First-principles data

Formula  Case  Functional  Remark  Result
amorphous InGaO_x (In/Ga = 1/1)  In atom (bonded to 6 O at 2.16 to 2.24 Å), defect-free, quenched sample 6  HSE06 on r2SCAN geometries  such values missed their lab check, which had only other elements; a learned potential made the glass; the sign means little, as η is near 1  ¹¹⁵In NMR quadrupolar coupling parameter C_Q -88 MHz
amorphous In-Ga oxide (In:Ga = 3:1)  In atom (bonded to 6 O at 2.10 to 2.36 Å) (the highest in coupling of 3 such), defect-free, quenched sample 8  HSE06 on r2SCAN geometries  such values missed their lab check, which had only other elements; a learned potential made the glass; the sign means little, as η is near 1  ¹¹⁵In NMR quadrupolar coupling parameter C_Q 152 MHz
amorphous In₂O₃  In atom (bonded to 5 O at 2.07 to 2.24 Å), defect-free, quenched sample 7  r2SCAN  such values missed their lab check, which had only other elements; a learned potential made the glass  ¹¹⁵In NMR quadrupolar coupling parameter C_Q 191 MHz; electric field gradient asymmetry parameter 0.30
amorphous InGaO_x (In/Ga = 2/1)  In atom (bonded to 5 O; 3.55 Å from the defect) at an O vacancy (charge 0; the missing O was bonded to 2 In and 1 Ga; nearest metals In at 1.9 Å, In at 2.1 Å, Ga at 2.2 Å, In at 3.6 Å and In at 3.6 Å)  r2SCAN  such values missed their lab check, which had only other elements; a learned potential made the glass; it may ionize in a larger cell  ¹¹⁵In NMR quadrupolar coupling parameter C_Q 228 MHz; electric field gradient asymmetry parameter 0.50
amorphous oxide with a metal composition of In:Ga:Zn = 10:1:1  In atom (bonded to 5 O; 3.27 Å from the defect) at an O vacancy with one H 2.5 Å away (charge -1; as H on metal; the missing O was bonded to 3 In and 1 Ga; the metals nearest to the vacant site are Ga at 1.6 Å, In at 2.1 Å, In at 2.2 Å, In at 2.4 Å and In at 3.6 Å)  HSE06 on r2SCAN geometries  such values missed their lab check, which had only other elements; a learned potential made the glass; the structure isn't a minimum in HSE06; metals trap two of the electrons, and in HSE06 such forms are almost never as stable as charge +1  ¹¹⁵In NMR quadrupolar coupling parameter C_Q 170 MHz
amorphous InZnO_x (In/Zn = 2/1)  In atom (bonded to 5 O; 3.41 Å from the defect) at an O vacancy with one H 2.7 Å away (charge -1; as H on metal; the missing O was bonded to 3 In and 1 Zn; the metals nearest to the vacant site are In at 1.5 Å, In at 2.1 Å, Zn at 2.2 Å, In at 2.4 Å and In at 3.7 Å)  HSE06 on r2SCAN geometries  such values missed their lab check, which had only other elements; a learned potential made the glass; it may ionize in a larger cell; metals trap two of the electrons, and in HSE06 such forms are almost never as stable as charge +1  ¹¹⁵In NMR quadrupolar coupling parameter C_Q -129 MHz
amorphous InZnO_x (In/Zn = 1/2)  In atom (bonded to 5 O at 2.02 to 2.26 Å), defect-free, quenched sample 5  r2SCAN  such values missed their lab check, which had only other elements; a learned potential made the glass; the sign means little, as η is near 1  ¹¹⁵In NMR quadrupolar coupling parameter C_Q 250 MHz; electric field gradient asymmetry parameter 0.96
amorphous InZnO_x (In/Zn = 5/1)  In atom (bonded to 6 O; 3.77 Å from the defect) at an O vacancy (charge +2; the missing O was bonded to 4 In; nearest metals In at 2.4 Å, In at 2.4 Å, In at 2.5 Å, In at 2.6 Å and Zn at 3.7 Å)  LAK on r2SCAN geometries  such values missed their lab check, which had only other elements; a learned potential made the glass; the sign means little, as η is near 1  ¹¹⁵In NMR quadrupolar coupling parameter C_Q 220 MHz
amorphous InZnO_x (In/Zn = 1/1)  In atom (bonded to 5 O; to 6 O without the defect; 3.79 Å from the defect) at an O vacancy (charge +2; the missing O was bonded to 1 In and 2 Zn; nearest metals Zn at 2.1 Å, Zn at 2.1 Å, In at 2.5 Å, In at 3.4 Å and Zn at 3.5 Å)  HSE06 on r2SCAN geometries  such values missed their lab check, which had only other elements; a learned potential made the glass  ¹¹⁵In NMR quadrupolar coupling parameter C_Q 188 MHz
amorphous In-Ga-Zn oxide (In:Ga:Zn = 3:2:1)  In atom (bonded to 4 O; to 5 O without the defect; 2.33 Å from the defect) at an O vacancy holding one H (charge +1; as H on metal; the missing O was bonded to 1 In, 1 Ga and 1 Zn; nearest metals Ga at 1.8 Å, Zn at 1.9 Å, In at 2.3 Å, Ga at 3.2 Å and Ga at 3.5 Å)  LAK on r2SCAN geometries  such values missed their lab check, which had only other elements; a learned potential made the glass  ¹¹⁵In NMR quadrupolar coupling parameter C_Q -207 MHz
amorphous oxide with a metal composition of In:Ga:Zn = 4:1:1  In atom (bonded to 5 O; 3.77 Å from the defect) at an O vacancy with one H 2.9 Å away (charge -1; as H on metal; the missing O was bonded to 3 In and 1 Zn; the metals nearest to the vacant site are In at 1.9 Å, In at 2.1 Å, Zn at 2.2 Å, In at 2.2 Å and In at 3.6 Å)  LAK on r2SCAN geometries  such values missed their lab check, which had only other elements; a learned potential made the glass; it may ionize in a larger cell; metals trap two of the electrons, and in HSE06 such forms are almost never as stable as charge +1; the sign means little, as η is near 1  ¹¹⁵In NMR quadrupolar coupling parameter C_Q -184 MHz
amorphous InGaO_x (In/Ga = 1/2)  In atom (bonded to 4 O and 1 H; to 5 O without the defect; 1.95 Å from the defect) at an O vacancy holding one H (charge +1; as H on metal; the missing O was bonded to 1 In and 2 Ga; nearest metals Ga at 1.7 Å, In at 2.2 Å, Ga at 2.4 Å, In at 3.2 Å and Ga at 3.6 Å)  HSE06 on r2SCAN geometries  such values missed their lab check, which had only other elements; a learned potential made the glass  ¹¹⁵In NMR quadrupolar coupling parameter C_Q -100 MHz
amorphous oxide with a metal composition of In:Ga:Zn = 3:1:2  In atom (bonded to 6 O; 3.49 Å from the defect) at an O vacancy with one H 3.6 Å away (charge -1; as H on metal; the missing O was bonded to 3 In and 1 Ga; the metals nearest to the vacant site are Zn at 1.5 Å, Ga at 1.6 Å, In at 2.5 Å, Zn at 2.8 Å and Zn at 3.5 Å)  HSE06 on r2SCAN geometries  such values missed their lab check, which had only other elements; a learned potential made the glass; it may ionize in a larger cell; metals trap two of the electrons, and in HSE06 such forms are almost never as stable as charge +1  ¹¹⁵In NMR quadrupolar coupling parameter C_Q -396 MHz
amorphous oxide with a metal composition of In:Ga:Zn = 2:1:3  In atom (bonded to 5 O; to 6 O without the defect; 3.37 Å from the defect) at interstitial H (charge -1; as H on metal; nearest metals Zn at 1.7 Å, Zn at 1.7 Å, Zn at 2.6 Å, Zn at 2.7 Å and Zn at 3.0 Å)  LAK on r2SCAN geometries  such values missed their lab check, which had only other elements; a learned potential made the glass; usually not the lowest form at this charge; includes a lasting rearrangement of the glass  ¹¹⁵In NMR quadrupolar coupling parameter C_Q 215 MHz
a-InGaZnO₄ obtained at a quenching rate of 270 K ps⁻¹  In atom (bonded to 5 O; 2.72 Å from the defect) at interstitial H (charge +1; as a hydroxyl; nearest metals Zn at 2.6 Å, In at 2.6 Å, In at 2.7 Å, Zn at 2.9 Å and Ga at 3.2 Å)  r2SCAN  such values missed their lab check, which had only other elements; a learned potential made the glass; includes a lasting rearrangement of the glass  ¹¹⁵In NMR quadrupolar coupling parameter C_Q 209 MHz; electric field gradient asymmetry parameter 0.80
amorphous oxide with a metal composition of In:Ga:Zn = 3:1:1  In atom (bonded to 6 O at 2.09 to 2.34 Å), defect-free, quenched sample 6  r2SCAN  such values missed their lab check, which had only other elements; a learned potential made the glass; the sign means little, as η is near 1  ¹¹⁵In NMR quadrupolar coupling parameter C_Q 166 MHz; electric field gradient asymmetry parameter 0.97